With r2SCAN+rVV10, we obtain for Li2In2Te3Se (C2) a bulk modulus divided by modulus of rigidity of 2.37, a longitudinal sound velocity of 3.12 km/s, a sound velocity vT (shear mode) of 1.62 km/s, a Debye velocity of 1.81 km/s, a TD of 172 K and a minimum lattice contribution to the thermal conductivity of 0.36 W/mK.
Calculations on Fe6PdPt (Cmmm) with r2SCAN (remark: metallic, and in good metals electrons carry most of the heat) yield a bulk modulus divided by modulus of rigidity of 3.65, a longitudinal sound velocity of 4.97 km/s, a sound velocity vT (shear mode) of 2.23 km/s, a Debye velocity of 2.51 km/s, a TD of 318 K and a minimum lattice contribution to the thermal conductivity of 0.95 W/mK.